Simulation summary

formula & space group & system & functional & remark & result & experiment \\
\hline
gas-phase protolysis MoO2Cl2 + CH3CH(CH3)OH → MoO2(CH3CH(CH3)O)Cl + HCl & - & - & ωB97X-D3(BJ) & - & Mo-O distance (new bond, first product) 1.84 Å; first-product Mayer bond order for the newly created Mo–O bond 0.97; q_Mo (Hirshfeld, product 1) 0.93 e; H–Cl internuclear separation for the new bond in the second-listed product 1.28 Å; Mayer's bond order for the new hydrogen-chlorine bond in the second-listed product 0.99 & - \\
V_N near the interfaces of Si3N4 on polar-terminated Al0.25Ga0.75N & - & 1.5 Å into the amorphous Si3N4 from interface 1, the metal face, (0001), of Al0.25Ga0.75N against Si3N4, total charge +2, reaction: H in the N vacancy → the vacancy + H on a nearby anion & HISS + transition-state theory with a kT/h prefactor & one path at one site in one model; not checked against measurements & log10 of the ZPE-corrected forward rate constant in s⁻¹ at 125 °C -6.9; log10 of the ZPE-corrected forward rate constant in s⁻¹ at 400 °C 1.4; log10 k_−1 (k_−1 in s⁻¹, reverse step, ZPE-corrected) at 125 °C -17.7; log10 k_−1 (k_−1 in s⁻¹, reverse step, ZPE-corrected) at 400 °C -5.0 & - \\
initially bare MgO(100), after adsorbing 5.7 HF per nm² & - & 1.41 nm² cell & r2SCAN+rVV10 & a rebuilt layer, which a real surface needn't reach & avg. Bader partial charge prior to modification, surface Mg binding 1 added F 1.74 e; mean net atomic charge (Bader) after modification, surface Mg with 1 added F neighbours 1.75 e; starting mean length of the surviving Mg–O back bonds at surface Mg to which 1 added F will be bonded 2.100 Å; mean d(Mg–O) of intact back bonds, post-modification, surface Mg with 1 added F 2.101 Å & - \\
HI adsorbed on the bare (0001) facet of Co & - & coverage 1.19 per nm², reacted: split into I (on Co) and H (on Co), 1 I-H bond opened & rev-vdW-DF2 & the same calculation in r2SCAN+rVV10 missed its lab check; other products may be lower & E_ads for reactive adsorption from the gas phase (negative if exothermic) -2.63 eV & - \\
α-quartz SiO2 & - & defect pair of a F-on-O substitution and a Si-site vacancy, charge -1, C1 symmetry, atom: the defect's F, with 1 Si as neighbours & r²SCAN & - & highest single-atom vibrational wavenumber with all other atoms frozen 747 cm^-1; Einstein wavenumber along the intermediate principal axis (all other atoms fixed) 220 cm^-1; Einstein wavenumber along the softest principal axis (all other atoms fixed) 215 cm^-1 & - \\
non-crystalline InGaZnO4 & - & Zn atom (neighbours O at 1.85, 1.93, 2.02 and 2.07 Å; nearest metal Ga at 2.93 Å), no defects, quench #4 & LAK ΔSCF on r2SCAN geometries & not checked against measurements; a learned potential made the glass & ΔE_B(Zn 2p) with respect to the pristine-film Zn average -0.16 eV & - \\
gas-phase reaction Zn(NEtMe)2 → Zn(NEtMe) + NEtMe & - & - & a collision-limit estimate on r2SCAN-D4//PBE0-D3(BJ) & not checked against measurements & log10 of an upper bound on the high-pressure rate constant in s⁻¹ at 200 °C -9.7; log10 of an upper bound on the high-pressure rate constant in s⁻¹ at 300 °C -4.5; log10 of an upper bound on the high-pressure rate constant in s⁻¹ at 400 °C -0.7 & - \\
H-transfer step from adsorbed HCHO to the Mo(111) surface, HCHO* → HCO* + H* & - & - & harmonic transition-state theory on optB88-vdW//rev-vdW-DF2 & the same calculation in rev-vdW-DF2 missed its lab check on barriers & log10 k_fwd (s⁻¹) at 200 °C 8.3; log10 k_fwd (s⁻¹) at 300 °C 9.2; log10 k_fwd (s⁻¹) at 400 °C 9.8; log10 k_b (s⁻¹ per site, unit coverages) at 300 °C 8.4; log₁₀ of the surface reaction probability per collision from the gas phase at 300 °C 0.0 & - \\
the gas-phase reaction [InH2I]2 → 2 InH2I & - & - & a collision-limit estimate on PBE0-D3(BJ) & not checked against measurements & log10 of an upper bound on the high-pressure rate constant in s⁻¹ at 200 °C 5.6; log10 of an upper bound on the high-pressure rate constant in s⁻¹ at 300 °C 7.8; log10 of an upper bound on the high-pressure rate constant in s⁻¹ at 400 °C 9.3 & - \\
SiF4* on Si/Ti-terminated Ti5Si3(0001) & - & - & optB88-vdW//rev-vdW-DF2 & the same calculation in rev-vdW-DF2 missed its lab check; the program warned about an electronic state & binding energy to the surface (negative if bound) -1.49 eV; ΔE_f (vs. HF(g), SiH4(g), H2(g)) -6.84 eV & - \\
ZnO (hexagonal, P63mc) with 2.78% Br occupancy on the O site (1.2×10²¹ cm⁻³) & - & periodically doped with neutral impurities, r2SCAN cell parameters from before doping, excluding SOC & TASK on r2SCAN geometries & not checked against measurements & calculated undoped host band gap 2.069 eV & - \\
tetragonal BaPd2Sb2 & P4/nmm, No. 129 & structure optimized with r2SCAN & PBEsol + Boltzmann transport with a constant mean free path & the same calculation in r2SCAN missed its lab check; so anisotropic that a polycrystal's value can lie far from the mean & ordinary Hall coefficient for B ∥ a and ω_cτ ≪ 1 at 295 K (R_H < 0 for electrons) 3.56 ×10⁻¹⁰ m³/C; low-field ordinary Hall coefficient R_H at 295 K for B ∥ c -1.23 ×10⁻¹⁰ m³/C; ordinary ⟨R_H⟩ (295 K, B → 0, orientation average) 1.96 ×10⁻¹⁰ m³/C & - \\
amorphous indium gallium oxide (2:1 In:Ga) with one O replaced by Cl & - & in place of an O atom that was bonded to Ga at 1.85 and 1.87 Å and In at 2.30 Å, Fermi level at the bottom of the conduction band, with 1/2 Cl2 and 1/2 O2 as references & HISS & a learned potential made the glass; not checked against measurements; one site in one model; may include the glass's own relaxation; includes a lasting rearrangement of the glass & formation energy in charge state -1 2.71 eV & - \\
Si-I & - & Ta in an interstitial position, energetically preferred configuration in each charge state & r²SCAN & the spin is unsure & (2+/1+) defect level above the top of the valence band 0.03 eV; pressure derivative of the (+2/+1) level position above the valence-band maximum -15 meV/GPa; pressure coefficient of the (+2/+1) transition level relative to the conduction band, as depth below the CBM -2 meV/GPa & Si (Fd-3m): defect level above the valence band = 0.24 eV (for Ta, double donor, interstitial) \\
a-InGaZnO (In:Ga:Zn = 3:1:2) & - & O atom (bonded to 2 In and 1 Zn; 3.36 Å from the defect) at interstitial H (charge -1; as H on metal; nearest metals Ga at 1.7 Å, In at 1.9 Å, Zn at 2.2 Å, Ga at 3.0 Å and In at 3.4 Å) & r²SCAN & such values missed their lab check; a learned potential made the glass; the structure isn't a minimum in HSE06; usually not the lowest form at this charge & ¹⁷O quadrupole coupling constant (C_Q) 4.33 MHz; EFG asymmetry parameter η 0.64 & - \\
amorphous Si3N4 with 4.3 NH2 and 4.3 NH per nm² & - & inhibitor layer of butylamine (bound by BuNH2 → C4H11N*), 1.16 nm² cell & rev-vdW-DF2//r2SCAN+rVV10 & r2SCAN+rVV10 missed its lab check on layers' densities and losses; another form might fill its gaps; one patch of a glass that a learned potential made; sensitive to the site; the slab has a lower form & ΔE_rxn per added molecule, 0.9 → 1.7 nm⁻² -0.63 eV; ΔE_rxn per added molecule, 1.7 → 2.6 nm⁻² 0.41 eV & - \\
bare W(110) slab & - & reaction SiH3(NSi2H6) → SiH2(NSi2H6)* + H*, lateral cell area 1.13 nm², under 10 Pa of gas & transition-state theory on rev-vdW-DF2//r2SCAN+rVV10 & this method missed its lab check on sticking probabilities; assumes that the H is carried off & base-10 logarithm of the per-site net rate in s⁻¹ at 150 °C, assuming no competing reactions 4.4; base-10 logarithm of the per-site net rate in s⁻¹ at 250 °C, assuming no competing reactions 4.3; base-10 logarithm of the per-site net rate in s⁻¹ at 350 °C, assuming no competing reactions 4.3; base-10 logarithm of the per-site net rate in s⁻¹ at 450 °C, assuming no competing reactions 4.3 & - \\
neutral loss of OH on electron ionization of gaseous ZnH(OH) (products: ZnH⁺ + OH + 2 e⁻) & - & - & PBE0-D3(BJ)//ωB97X-D3(BJ) & not checked against measurements & E_th (thermochemical, 0 K) 12.11 eV & - \\
an O vacancy in amorphous Ga-Zn oxide (Ga:Zn = 5:1) & - & 174-atom sample no. 2 & DD-PBE0 + transition-state theory with r2SCAN prefactors & a learned potential made the glass; not checked against measurements & log10 of the defect diffusivity in cm²/s, charge +2, 100 °C -24.6; log10 of the defect diffusivity in cm²/s, charge +2, 200 °C -19.4; log10 of the defect diffusivity in cm²/s, charge +2, 300 °C -16.1; log10 of the defect diffusivity in cm²/s, charge +2, 400 °C -13.8 & - \\
gaseous GeCl2(NEtMe) & - & name: dichloro(ethylmethylamido)germanium & ωB97M-V//ωB97X-D3(BJ) & - & N 2p character of the added electron's orbital in the geometry-optimised anion 66 %; H 1s character of the added electron's orbital in the geometry-optimised anion 11 %; Cl 3p character of the added electron's orbital in the geometry-optimised anion 7 %; C 2p character of the added electron's orbital in the geometry-optimised anion 6 %; Ge 4p character of the added electron's orbital in the geometry-optimised anion 6 %; root-mean-square (RMS) radius of the orbital occupied by the extra electron in the geometry-optimized anion 1.8 Å & - \\
single interstitial Ir atom in a-HfSiO4 & - & total charge 0, sample mean over the set of cells & r²SCAN & not checked against measurements; a learned potential made the glass & energy barrier to migrate 10 Å from the most stable site 2.23 eV & - \\
alpha-Al2O3 & - & defect pair of a F-on-O substitution and an Al-site vacancy, defect charge -1, electron spin 1/2, point symmetry ~C1 & r2SCAN on HSE06 geometries & - & net spin magnetization summed over all Al sites -0.01 electrons; net spin magnetization summed over all F sites 0.00 electrons; net spin magnetization summed over all O sites 1.01 electrons & - \\
AlH2(hfac) adsorbed on the Ru(0001) surface & - & hfac: hexafluoroacetylacetonate & optB88-vdW//rev-vdW-DF2 & the same calculation in rev-vdW-DF2 missed its lab check on binding energies; some starts fell apart, so it may be short-lived & harmonic ΔG_ads at 200 °C, 10 Pa -2.24 eV; harmonic ΔG_ads at 300 °C, 10 Pa -1.92 eV; harmonic ΔG_ads at 400 °C, 10 Pa -1.62 eV & - \\
second intermediate in the aqueous cleavage of the Si-O bond of Si(OSiH3)2F-OSiH3 (a cluster model of SiO2) by H2O2 (keeping its O-O bond) & - & 3 further explicit waters, etchant at 1 mol/L, associative path; at this point: adduct & B3LYP-D4/C-PCM & - & length of the Si–O bond to the leaving group 1.860 Å & - \\
orthorhombic TiSi2 & Cmcm, No. 63 & N in an interstitial position & GGA-PBEsol & not checked against measurements & defect formation energy relative to the lowest-energy N site at the Ti-rich limit where a native defect becomes spontaneous 0.55 eV; defect formation energy relative to the lowest-energy N site at the Si-rich limit where a native defect becomes spontaneous 1.07 eV; relative formation energy of N (most stable site = 0) at chemical potentials midway between the two limits 0.00 eV & - \\
Ge(111):H with one H bonded to each outermost Ge & - & reaction Ge-H* + SiMe3(NMe2) → Ge-SiMe3* + HNMe2 (ligand exchange on a hydrogen-ended surface), lateral cell area of 1.25 nm² & RPBE//r2SCAN+rVV10 & not checked against measurements & activation barrier relative to the adsorbed state 1.48 eV; apparent activation energy (TS relative to the separated reactants) 1.76 eV; ΔE‡_rev (adsorbed products) 1.32 eV; effective energy barrier including the desorption step (largest climb from any state to any later state) 1.76 eV & - \\
(-111) surface of β-ZrF4 & - & ligand transfer F* + Hacac → acac* + HF, which hands acac to a top Zr atom (originally bonded to 6 F), A = 1.80 nm² per surface cell & transition-state theory on r2SCAN+rVV10 & this method missed its lab check on barriers; a higher saddle may lie on the way; the barrier may be largely the molecule's release from another site; the products lie above the transition state & log10 of the surface reaction rate constant in s⁻¹ at 150 °C, from the adsorbed state 1.8; log10 of the surface reaction rate constant in s⁻¹ at 250 °C, from the adsorbed state 3.7; log10 of the surface reaction rate constant in s⁻¹ at 350 °C, from the adsorbed state 5.1 & - \\
amorphous Si2N2O with surface concentrations [NH2] = 1.7 nm⁻², [OH] = 3.4 nm⁻² and [NH] = 3.4 nm⁻² & - & etch step (*NH)2(*O)SiF + HF(g) + H2O(g) → (*NH)2SiF2 + *OH + H2O(g) (HF breaking the Si-O back bond, with H2O as the proton's relay), Si site with initial bond lengths Si–F 1.59 Å, Si–O 1.64 Å, Si–N 1.69 and 1.71 Å, 1.64 Å bond cleaved, 1.18 nm² cell & r2SCAN+rVV10 & one patch of a glass that a learned potential made; one site of one small amorphous model; the surface is metastable, as it has a lower form & change in zero-point energy from the adsorbed reactant to the transition state -0.01 eV; ZPE correction to the transition-state energy relative to the separated reactants 0.18 eV; ZPE correction to the coadsorption energy of both molecules before reaction 0.19 eV & - \\
SiHI2 adsorbed on Si-terminated TaSi2(10-12) & - & - & rev-vdW-DF2 & some starts fell apart, so it may be short-lived & net adsorbate charge (Bader partitioning of the electron density) -0.39 e; Δφ on adsorption at 1.53 nm² per adsorbate 0.01 eV; ω_max of the adsorbate (harmonic) 2074 cm^-1 & - \\
tetragonal IrO2 & P4_2/mnm, No. 136 & migration of the Ir vacancy, matrix self-diffusion & r²SCAN & - & defect-induced volume change upon relaxation, lowest-energy state -3.7 Å3; V_rel (saddle point) 4.0 Å3 & - \\
gas-phase ion-pair formation e⁻ + Sb(SiMe3)3 → Sb(SiMe3)2⁻ + SiMe3⁺ + e⁻ & - & - & B2GP-PLYP-D3(BJ)//ωB97X-D3(BJ) & not checked against measurements & E_th (thermochemical, 0 K) 7.24 eV & - \\
4H-SiC (0001) surface with the remaining sites H-covered & - & reaction SiH3Cl(g) → SiH3* + Cl* (dissociative adsorption) at two neighbouring top atoms (bare Si and bare Si), lateral cell area of 0.98 nm² & RPBE//r2SCAN+rVV10 & not checked against measurements; its electronic state is in doubt & adsorption energy of the reactant before it reacts (negative values mean binding) 0.15 eV; reaction energy with the separated reactants as the zero of energy, to the product -2.25 eV & - \\